BaSr3AsSbBr2 (space group Pm, No. 6) was studied in r²SCAN, where its formation enthalpy equals -1.8 eV per atom.
Nb3Te2 (space group I4/mmm, No. 139) was studied in rVV10, where its formation enthalpy equals -0.3 eV per atom.
Ba2HgIn (space group Fm-3m, No. 225) was studied in LDA, where its formation enthalpy equals -0.5 eV per atom.
Within HSE06, VCu2Zn (space group P4/mmm, No. 123) (remark: doubtful: it includes the strain energy of another functional's geometry) is found to have a formation enthalpy of 0.1 eV per atom.